Relaxed structures from a DFT study of the gas-phase reaction RuO4 + B(OH)(OSiH3)2 → RuO3(OB(OSiH3)2)(OH); second reactant: a molecular model of boron's hydroxyl, surface modeled: silica

They can include metastable forms and fragments. Learned potentials proposed many of the starting structures.

A free molecule (1 B, 7 H, 7 O, 1 Ru and 2 Si atoms, singlet), relaxed in ωB97X-D3(BJ):
18
pbc="F F F"
Ru 0.15 0.864 -2.479
O 1.695 -0.203 -2.426
H 2.063 -0.102 -1.533
O -1.537 0.765 -1.999
O 0.504 2.378 -2.937
O -0.155 -0.067 -3.924
O 0.468 0.867 -0.564
B -0.009 -0.065 0.323
O 0.023 0.216 1.662
Si 0.492 1.634 2.389
H 0.274 1.453 3.843
H -0.327 2.763 1.886
H 1.928 1.893 2.12
O -0.466 -1.269 -0.126
Si -1.13 -2.506 0.761
H -2.322 -2.022 1.499
H -0.13 -3.043 1.715
H -1.52 -3.555 -0.209

A free molecule (1 B, 7 H, 7 O, 1 Ru and 2 Si atoms, triplet), relaxed in ωB97X-D3(BJ):
18
pbc="F F F"
Ru 0.274 -2.104 1.426
O -1.131 -3.144 0.771
H -1.437 -2.694 -0.036
O 1.711 -2.643 0.92
O 0.405 -0.67 2.483
O -0.132 -2.881 2.982
O -0.42 -0.922 0.074
B 0.126 0.307 -0.226
O 1.326 0.688 0.295
Si 2.116 2.138 0.103
H 3.338 2.06 0.934
H 2.478 2.333 -1.322
H 1.252 3.252 0.563
O -0.547 1.122 -1.094
Si -2.02 0.841 -1.806
H -3.07 0.683 -0.77
H -2.311 2.019 -2.654
H -1.957 -0.384 -2.643

A free molecule (1 B, 7 H, 7 O, 1 Ru and 2 Si atoms, singlet), relaxed in ωB97X-D3(BJ):
18
pbc="F F F"
Ru 0.244 -2.092 1.493
O -1.097 -3.142 0.713
H -1.356 -2.661 -0.093
O 1.73 -2.525 1.017
O 0.282 -0.649 2.496
O -0.161 -3.059 2.911
O -0.43 -0.908 0.106
B 0.126 0.311 -0.209
O 1.33 0.693 0.304
Si 2.13 2.13 0.07
H 3.358 2.063 0.894
H 2.485 2.288 -1.361
H 1.281 3.264 0.509
O -0.541 1.121 -1.089
Si -2.023 0.842 -1.782
H -3.066 0.722 -0.734
H -2.307 2.004 -2.654
H -1.985 -0.402 -2.592
